Formula; Space group; System; Theory; Remark; Result
Hg₂INaO₂; P6₂22, no. 180; -; r2SCAN; -; "avg. on-site spring constant k of Na 35 N/m; avg. on-site spring constant k of Hg 206 N/m; avg. on-site spring constant k of O 179 N/m; avg. on-site spring constant k of I 36 N/m"
AlGaO₃; Pna2₁, no. 33; -; r2SCAN; without LO-TO splitting; ω_max(Γ) 858 cm^-1
ScSiTe₃; P-31m, no. 162; at a temperature of 600 K; r2SCAN+rVV10; -; "frequency below which phonons contribute 50% of κ_L 38 cm^-1; frequency below which phonons contribute 90% of κ_L 70 cm^-1"
InScSe₂; R3m, no. 160; -; r2SCAN + spin-orbit coupling; The undoped crystal's own electrons and holes change the coefficient by 10 μV/K or more up to 10¹⁹ per cm³ at 300 K, up to 10¹⁹ at 600 K and up to 10²⁰ at 900 K, and the second set's often at heavier doping and lower temperature too. Those values, of which some even have their sign reversed, hang on the gap, and on giving electrons and holes the same relaxation time. r2SCAN usually makes a gap too narrow. HSE06 gives these bands a gap of 0.36 eV; "Seebeck coefficient at zero doping and 300 K with 1/τ(E) ∝ DOS(E) 155 μV/K; Seebeck coefficient at zero doping and 600 K with 1/τ(E) ∝ DOS(E) 118 μV/K; Seebeck coefficient at zero doping and 900 K with 1/τ(E) ∝ DOS(E) 104 μV/K"